Q: What does r2SCAN give for polar orthorhombic (Pca21) ZrO2 with Be on 3.12% of the cation sites and compensating vacancies on 1.56% of the O sites ((001) film at -2% biaxial strain, one quasi-random Zr31BeO63 cell, single domain, axis 1 the long one and 3 along the polarization as counted from fluorite) (remark: not checked against measurements)?
A: The elastic constant C11 is 394 GPa, the elastic constant C22 is 370 GPa, the elastic constant C33 is 388 GPa, the elastic constant C23 is 131 GPa, the elastic constant C13 is 130 GPa and the elastic constant C12 is 182 GPa.

Task: estimate the r2SCAN result for polar o-HfO2 co-doped on the cation sublattice with Ga (12.5%) and Ta (12.5%) (stress-free, one quasi-random Hf24Ga4Ta4O64 cell, single domain, axis 1 the long one and 3 along the polarization as counted from fluorite) (remark: not checked against measurements; the polar phase is strongly distorted).
Answer: elastic constant C11 84 GPa, elastic constant C22 337 GPa, elastic constant C33 333 GPa, elastic constant C23 101 GPa, elastic constant C13 -17 GPa and elastic constant C12 38 GPa

Q: What does r2SCAN+rVV10 give for polar orthorhombic (Pca2_1) HfO2, Y on 6.25% of cation sites, Ti on 3.12% of cation sites, compensating O vacancies on 1.56% of O sites (stress-free, one quasi-random Hf29Y2TiO63 cell, single domain, axis 1 the long one and 3 along the polarization as counted from fluorite) (remark: not checked against measurements)?
A: The elastic constant C11 is 386 GPa, the elastic constant C22 is 399 GPa, the elastic constant C33 is 400 GPa, the elastic constant C23 is 134 GPa, the elastic constant C13 is 120 GPa and the elastic constant C12 is 153 GPa.

Task: estimate the r2SCAN+rVV10 result for polar o-HfO2 co-doped on the cation sublattice with La (6.25%) and Ta (6.25%) ((001) film at +2% biaxial strain, one quasi-random Hf28La2Ta2O64 cell, single domain, axis 1 the long one and 3 along the polarization as counted from fluorite) (remark: not checked against measurements).
Answer: elastic constant C11 202 GPa, elastic constant C22 358 GPa, elastic constant C33 343 GPa, elastic constant C23 106 GPa, elastic constant C13 53 GPa and elastic constant C12 59 GPa

Q: What does r2SCAN give for Pca2₁ ZrO2 with 6.25% Ti on the cation sites ((001) film at -2% biaxial strain, one quasi-random Zr30Ti2O64 cell, single domain, axis 1 the long one and 3 along the polarization as counted from fluorite) (remark: not checked against measurements)?
A: The elastic constant C11 is 412 GPa, the elastic constant C22 is 386 GPa, the elastic constant C33 is 401 GPa, the elastic constant C23 is 140 GPa, the elastic constant C13 is 119 GPa and the elastic constant C12 is 174 GPa.

Q: What does r2SCAN+rVV10 give for polar o-ZrO2 co-doped on the cation sublattice with Sc (6.25%) and V (6.25%) (stress-free, one quasi-random Zr28Sc2V2O64 cell, single domain, axis 1 the long one and 3 along the polarization as counted from fluorite) (remark: not checked against measurements)?
A: The elastic constant C11 is 279 GPa, the elastic constant C22 is 356 GPa, the elastic constant C33 is 366 GPa, the elastic constant C23 is 120 GPa, the elastic constant C13 is 83 GPa and the elastic constant C12 is 107 GPa.

Q: What does HSE06 give for wurtzite AlN with Li on 8.33% of the cation sites and Hf on 16.7% of the cation sites (stress-free, one quasi-random Al36Hf8Li4N48 cell, single domain) (remark: not checked against measurements)?
A: The elastic constant C11 is 311 GPa, the elastic constant C12 is 129 GPa, the elastic constant C13 is 120 GPa, the elastic constant C33 is 228 GPa and the elastic constant C44 is 98 GPa.

Task: estimate the HSE06 result for Zn-Si co-doped wurtzite AlN with 25% Zn and 25% Si on the cation sites (stress-free, one quasi-random Al24Zn12Si12N48 cell, single domain) (remark: not checked against measurements).
Answer: elastic constant C11 375 GPa, elastic constant C12 134 GPa, elastic constant C13 107 GPa, elastic constant C33 392 GPa and elastic constant C44 108 GPa

Task: estimate the r2SCAN+rVV10 result for Pca2₁ HfO2 with 6.25% Si on the cation sites (stress-free, one quasi-random Hf30Si2O64 cell, single domain, axis 1 the long one and 3 along the polarization as counted from fluorite) (remark: not checked against measurements).
Answer: elastic constant C11 306 GPa, elastic constant C22 396 GPa, elastic constant C33 390 GPa, elastic constant C23 139 GPa, elastic constant C13 86 GPa and elastic constant C12 127 GPa

Q: What does LDA give for Hf0.5Zr0.5O2:Gd (Pca2₁, 12.5% cation-site substitution, 3.12% of O sites vacant for charge balance) ((001) film at +2% biaxial strain, one quasi-random Hf14Zr14Gd4O62 cell, single domain, axis 1 the long one and 3 along the polarization as counted from fluorite) (remark: not checked against measurements)?
A: The elastic constant C11 is 291 GPa, the elastic constant C22 is 353 GPa, the elastic constant C33 is 343 GPa, the elastic constant C23 is 119 GPa, the elastic constant C13 is 108 GPa and the elastic constant C12 is 107 GPa.

Task: estimate the PBEsol result for polar orthorhombic (Pca2_1) ZrO2, Y on 6.25% of cation sites, Ge on 3.12% of cation sites, compensating O vacancies on 1.56% of O sites (stress-free, one quasi-random Zr29Y2GeO63 cell, single domain, axis 1 the long one and 3 along the polarization as counted from fluorite) (remark: not checked against measurements).
Answer: elastic constant C11 311 GPa, elastic constant C22 364 GPa, elastic constant C33 362 GPa, elastic constant C23 124 GPa, elastic constant C13 103 GPa and elastic constant C12 131 GPa

Task: estimate the r2SCAN result for Sr-Si co-doped wurtzite AlN with 4.17% Sr and 4.17% Si on the cation sites (stress-free, one quasi-random Al44Sr2Si2N48 cell, single domain) (remark: not checked against measurements).
Answer: elastic constant C11 371 GPa, elastic constant C12 133 GPa, elastic constant C13 106 GPa, elastic constant C33 361 GPa and elastic constant C44 111 GPa

Task: estimate the PBEsol result for Mg-V co-doped wurtzite AlN with 16.7% Mg and 8.33% V on the cation sites (stress-free, one quasi-random Al36Mg8V4N48 cell, single domain) (remark: not checked against measurements).
Answer: elastic constant C11 320 GPa, elastic constant C12 130 GPa, elastic constant C13 110 GPa, elastic constant C33 273 GPa and elastic constant C44 94 GPa

Q: What does HSE06 give for HfO2:Mn (Pca2₁, 6.25% cation-site substitution, 3.12% of O sites vacant for charge balance) (stress-free, one quasi-random Hf30Mn2O62 cell, single domain, axis 1 the long one and 3 along the polarization as counted from fluorite) (remark: not checked against measurements)?
A: The elastic constant C11 is 344 GPa, the elastic constant C22 is 384 GPa, the elastic constant C33 is 392 GPa, the elastic constant C23 is 127 GPa, the elastic constant C13 is 102 GPa and the elastic constant C12 is 130 GPa.

Task: estimate the LDA result for wurtzite Ga0.75Sc0.25N doped with 16.7% Al on the cation sites (stress-free, one quasi-random Ga28Sc12Al8N48 cell, single domain) (remark: not checked against measurements).
Answer: elastic constant C11 308 GPa, elastic constant C12 149 GPa, elastic constant C13 127 GPa, elastic constant C33 262 GPa and elastic constant C44 83 GPa

Task: estimate the LDA result for wz-AlN with In on 16.7% of all cation sites, added plane by plane to adjacent (0001) layers (stress-free, Al40In8N48 cell, single domain) (remark: not checked against measurements).
Answer: elastic constant C11 349 GPa, elastic constant C12 133 GPa, elastic constant C13 110 GPa, elastic constant C33 362 GPa and elastic constant C44 94 GPa

Q: What does PBEsol give for wurtzite Al0.67Sc0.33N with Ga on 16.7% of the cation sites ((0001) film at 0% biaxial strain, one quasi-random Al24Sc16Ga8N48 cell, single domain) (remark: not checked against measurements)?
A: The elastic constant C11 is 290 GPa, the elastic constant C12 is 146 GPa, the elastic constant C13 is 129 GPa, the elastic constant C33 is 197 GPa and the elastic constant C44 is 90 GPa.

Q: What does PBEsol give for wurtzite AlN doped with 41.7% Sc on the cation sites ((0001) film at +1% biaxial strain, one quasi-random Al28Sc20N48 cell, single domain) (remark: not checked against measurements)?
A: The elastic constant C11 is 281 GPa, the elastic constant C12 is 154 GPa, the elastic constant C13 is 138 GPa, the elastic constant C33 is 117 GPa and the elastic constant C44 is 110 GPa.

Task: estimate the PBEsol result for HfO2:Sr (Pca2₁, 3.12% cation-site substitution, 1.56% of O sites vacant for charge balance) (stress-free, one quasi-random Hf31SrO63 cell, single domain, axis 1 the long one and 3 along the polarization as counted from fluorite) (remark: not checked against measurements).
Answer: elastic constant C11 372 GPa, elastic constant C22 373 GPa, elastic constant C33 371 GPa, elastic constant C23 124 GPa, elastic constant C13 115 GPa and elastic constant C12 145 GPa

Task: estimate the r2SCAN+rVV10 result for Li-P co-doped wurtzite GaN with 4.17% Li and 4.17% P on the cation sites (stress-free, one quasi-random Ga44Li2P2N48 cell, single domain) (remark: not checked against measurements).
Answer: elastic constant C11 346 GPa, elastic constant C12 130 GPa, elastic constant C13 94 GPa, elastic constant C33 383 GPa and elastic constant C44 93 GPa

Q: What does r2SCAN give for polar orthorhombic (Pca21) Hf0.5Zr0.5O2 with S on 3.12% of the anion sites (stress-free, one quasi-random Hf16Zr16O62S2 cell, single domain, axis 1 the long one and 3 along the polarization as counted from fluorite) (remark: not checked against measurements)?
A: The elastic constant C11 is 366 GPa, the elastic constant C22 is 368 GPa, the elastic constant C33 is 354 GPa, the elastic constant C23 is 125 GPa, the elastic constant C13 is 104 GPa and the elastic constant C12 is 149 GPa.

Q: What does PBEsol give for ZrO2:Fe (Pca2₁, 12.5% cation-site substitution, 3.12% of O sites vacant for charge balance) (stress-free, one quasi-random Zr28Fe4O62 cell, single domain, axis 1 the long one and 3 along the polarization as counted from fluorite) (remark: not checked against measurements)?
A: The elastic constant C11 is 290 GPa, the elastic constant C22 is 330 GPa, the elastic constant C33 is 335 GPa, the elastic constant C23 is 115 GPa, the elastic constant C13 is 90 GPa and the elastic constant C12 is 116 GPa.

Task: estimate the r2SCAN+rVV10 result for polar orthorhombic (Pca21) HfO2 with Al on 6.25% of the cation sites and Ta on 6.25% of the cation sites ((001) film at -2% biaxial strain, one quasi-random Hf28Al2Ta2O64 cell, single domain, axis 1 the long one and 3 along the polarization as counted from fluorite) (remark: not checked against measurements).
Answer: elastic constant C11 458 GPa, elastic constant C22 417 GPa, elastic constant C33 428 GPa, elastic constant C23 155 GPa, elastic constant C13 135 GPa and elastic constant C12 194 GPa

Task: estimate the r2SCAN+rVV10 result for Li-Ga co-doped wurtzite ZnO with 25% Li and 25% Ga on the cation sites (stress-free, one quasi-random Zn24Li12Ga12O48 cell, single domain) (remark: not checked against measurements).
Answer: elastic constant C11 169 GPa, elastic constant C12 89 GPa, elastic constant C13 80 GPa, elastic constant C33 176 GPa and elastic constant C44 39 GPa